With r2SCAN, we obtain for an O atom (neighbours Ga at 1.84 Å (which has 4 O), Ga at 1.88 Å (3 O), In at 2.16 Å (5 O); 2.53 Å from the defect) at an O vacancy holding one H (charge 0; as H on metal; the missing O was bonded to 2 In and 1 Ga; nearest metals Ga at 1.8 Å, In at 2.2 Å, In at 2.4 Å, Ga at 3.3 Å and Zn at 3.3 Å) in amorphous InGaZnO4 of low density (4.75 g/cm³) (remark: a learned potential made the glass; it may ionize in a larger cell; this form is never the stable one in HSE06) a s-projected atomic spin population (PAW sphere) of 0.019 electrons and a spin-up minus spin-down p occupancy of the atom's PAW sphere of 0.044 electrons. Calculations on an O atom (neighbours Ga at 1.84 Å (which has 4 O), Ga at 1.91 Å (3 O), Ga at 1.91 Å (5 O); 2.94 Å from the defect) at an O vacancy (charge +1; the missing O was bonded to 3 Ga; nearest metals Ga at 1.7 Å, Ga at 2.3 Å, Ga at 3.1 Å, Ga at 3.3 Å and Ga at 3.6 Å) in Ga2O3 (amorphous) with LAK on r2SCAN geometries (remark: a learned potential made the glass; this form is never the stable one in HSE06) yield a s-projected atomic spin population (PAW sphere) of 0.007 electrons and a spin-up minus spin-down p occupancy of the atom's PAW sphere of 0.051 electrons. With HSE06 on r2SCAN geometries, we obtain for a Ga atom (neighbours O at 1.83, 1.85, 1.86 and 1.90 Å; nearest metal Zn at 2.90 Å; 4.49 Å from the defect) at an O vacancy (charge +1; the missing O was bonded to 2 In, 1 Ga and 1 Zn; nearest metals In at 2.1 Å, Zn at 2.2 Å, In at 2.4 Å, Ga at 3.0 Å and Zn at 3.1 Å) in amorphous phase of In-Ga-Zn-O with 1:3:2 cation stoichiometry (remark: a learned potential made the glass; this form is never the stable one in HSE06) a s-projected atomic spin population (PAW sphere) of 0.005 electrons, a spin-up minus spin-down p occupancy of the atom's PAW sphere of 0.004 electrons and a d spin density integrated over the atom's PAW sphere of 0.001 electrons.